First-principles data

We ran DFT-r2SCAN on zinc in an interstitial position in o-triiron boride and found that its Δμ_tot of the cell upon incorporation of a single Zn atom is -0.22 μB.
When interstitial Zn in TaNi6Al in P63/mmc is calculated with DFT-r2SCAN, the Δμ_tot of the cell upon incorporation of a single Zn atom is 0.00 μB.
When zinc in an interstitial position in tetragonal Fe4AlSi3 in P4/mmm, No. 123 is calculated with DFT-r2SCAN, the Δμ_tot of the cell upon incorporation of a single Zn atom is 2.82 μB.
We ran DFT-r2SCAN on zinc in an interstitial position in monoclinic Zr5N6 in C2/m, No. 12 and found that its Δμ_tot of the cell upon incorporation of a single Zn atom is 0.00 μB.